Crystal; Symmetry; Case; Theory; Remark; Result; measured
AlInN₂; P-4m2; -; r2SCAN meta-GGA; -; θD^el 556.9 K; -
Hf₂Sn₂S₃Se₅; Pm; neutral vacancy on the Se sublattice (VSe) (site 4 of 5), 24 atoms/cell; PBE+D3(BJ); doubtful; "total magnetic moment per cell 0.218 Bohr magnetons; maximum atom-resolved spin moment 0.036 Bohr magnetons"; -
KMgAs; Pmmn; neutral vacancy on the Mg sublattice (VMg), 24-atom supercell, -3% in-plane biaxial strain, (100)-oriented in the ordered crystal's frame; DFT (PBE); doubtful: the moment doesn't fit the electron count, so bands are partly filled on this k-mesh; "total magnetic moment per cell 1.767 Bohr magnetons; maximum atom-resolved spin moment 0.173 Bohr magnetons"; -
TiGeO4; Cmmm; (100) surface, 6.4 Å film; RPBE; -; electron affinity 4.92 eV; -
PtCoO₂; R-3m; (11-20) face, 5.6 Å thin film; PBE+U; -; work function Φ 4.80 eV; -
GeSn5N8; F-43m; neutral Ge-on-Sn antisite (4-fold site), 28-atom cell; HSE06@PBE; -; "calculated largest Eg near the Fermi energy 1.416 eV; calculated gap between the highest occupied and lowest unoccupied levels 1.416 eV"; -
CoNiCu; P3m1; -; DFT (PBEsol); -; "mean density of states in a window of roughly ±0.2 eV centred on EF 1.059 states/eV per atom; Fermi velocity averaged over the Fermi surface 3.021 10⁵ m/s; spin polarization around the Fermi energy -66.82 %; maximum atom-resolved spin moment 1.570 Bohr magnetons"; -
PbCdTe2; R3m; sheet, 1 layer; HSE06@PBE; doubtful: the k-mesh, or the interpolation on it, may be too coarse; ionization energy 5.91 eV; -
carbon; -; As on a lattice site (AsC) in a sheet, substituted fraction x = 1/32; revPBE+D3(BJ); doubtful; ionization energy 4.17 eV; -
CuAu-I AlGaAs₂; -; neutral vacancy on the Al sublattice (VAl), 32 atoms/cell; DFT (PBE); -; "average displacement of first-nearest-neighbor atoms away from the defect site -0.157 Å; largest host-atom relaxation distance 0.157 Å"; -
manganese metal; Fm-3m; (001) face, 14.0 Å thin film; MEAM (force field); -; surface energy 1.59 J m⁻²; -
NbVW₂S₇Se; Pm; -; PBE+D3(BJ); -; "Nb–neighbour distance averaged over the 6 closest atoms 2.481 Å; V–neighbour distance averaged over the 6 closest atoms 2.367 Å"; -
Pd₃P; Pnma; (010) face, 11.1 Å thin film; DFT (PBEsol); -; work function Φ 4.55 eV; -
Ga₄P₃As; P-4m2; Al-on-Ga substitution (AlGa) (next to 2 As and 2 P), substituted fraction x = 1/16; DFT-LDA; -; "a-axis lattice constant 3.857 Å; c-axis length 10.89 Å; mean distance between the dopant and its 4 nearest neighbours 2.383 Å; change in cell volume per atom 0.216 %"; -
dhcp cobalt; -; (0001) face, 4.0 Å thin film; DFT (PBEsol); -; "mean density of states in a window of roughly ±0.2 eV centred on EF 0.770 states/eV per atom; spin polarization around the Fermi energy -59.34 %; maximum atom-resolved spin moment 1.757 Bohr magnetons"; -
gold; Im-3m; (110) face, 4.7 Å thin film; PW91; -; mean density of states in a window of roughly ±0.2 eV centred on EF 0.335 states/eV per atom; -
Ga₃AlO₆; R3; neutral vacancy on the Ga sublattice (VGa) (site 3 of 3), pure-element reservoirs, 40-atom supercell; SevenNet-0 (machine-learned potential); -; E_form 8.49 eV; -
WMo₃N₄; P-6m2; neutral vacancy on the N sublattice (VN) (next to 3 Mo and 3 W), 32 atoms/cell; DFT-LDA; -; mean density of states in a window of roughly ±0.4 eV centred on EF 0.413 states/eV per atom; -
silicon dioxide; I4₁/amd; (100) face, 5.3 Å thin film; HSE06@PBE; -; ionization energy 8.23 eV; SiO2 (amorphous): ionisation energy 9.4 eV
AlGaN₂; R-3m; -; DFT (PBE); -; calculated band-gap energy 2.14 eV; -
Ge₃C; P-3m1; As-on-Ge substitution (AsGe) (next to 4 Ge), substituted fraction x = 1/24; DFT (PBE); -; mean density of states in a window of roughly ±0.4 eV centred on EF 0.184 states/eV per atom; -
SiGe₃O₈; Immm; -; DFT-LDA; -; atomic volume 8.8 Å3/atom; -
TiMoN2; P-6m2; Bi substituting for Ti, 1 in 9; DFT (PBEsol); -; "a-axis lattice constant 2.884 Å; c-axis length 5.490 Å; mean distance between the dopant and its 6 nearest neighbours 2.365 Å; change in cell volume per atom 3.764 %"; -
CrFeTe₂; P-3m1; -; DFT (PBEsol); -; magnetic moment per atom 1.01 μ_B/atom; -